First-principles data

| Crystal | Symmetry | System | Theory | HSE06+TS exfoliation energy [meV Å⁻²] |
|---|---|---|---|---|
| 2H-tungsten diselenide | - | scheme: MBD-FI, parts: layers | HSE06+TS (on r²SCAN+rVV10's structures) | 32.2 |
| Pd19Ga2Te30Br6 | P-1 | scheme: MBD-FI, parts: layers | HSE06+TS (on r²SCAN+rVV10's structures) | 11.2 |
| BiAl2O3F3 | P6_3cm, #185 | scheme: MBD-FI, parts: layers | HSE06+TS (on r²SCAN+D4's structures) | 64.4 |
| manganese chloride | P-3m1, #164 | scheme: MBD-FI, parts: layers | HSE06+TS (on r²SCAN+rVV10's structures) | 14.8 |
| r-boron monosulfide | - | scheme: MBD-FI, parts: layers | HSE06+TS | 22.7 |
| Nb3Si2S6F6 | Cm | scheme: MBD-FI, parts: layers | HSE06+TS | 11.6 |